Computed values

PET-OMat-S (machine-learned potential) gives Fe3Co2Ni in Cmmm a bulk modulus of 171 GPa.